Simulation summary

We ran AM05 on GaAlBaB₂O₇ in R3 (remark: doubtful: it includes the strain energy of another functional's geometry) and found that its ΔH_mix relative to BaGa₂B₂O₇ (R32) and BaAl₂B₂O₇ (R32) is -1.867 meV per atom.